Compound  Space group  System  Functional  Remark  Electron affinity [eV]
MoGeO4  I41md  (110) surface, 4.5 Å film  HSE06  doubtful: this k-mesh is coarse for a metal  4.34
Na2CdGeO4  I-4  (100) surface, 12.8 Å film  HSE06  -  3.85